Computed values

ScInGaAlS6 (R3); LAK (remark: doubtful: it includes the strain energy of another functional's geometry); mixing enthalpy with respect to R3 In₂GaAlS₆ and R3 Sc₂GaAlS₆ -1.785 meV/atom